First-principles data

formula	space group	functional	energy of mixing from BSb and AlSb in the F-43m structure [meV/atom]
Al3BSb4	P-43m	MACE-MPA-0 (machine-learned potential)	90.40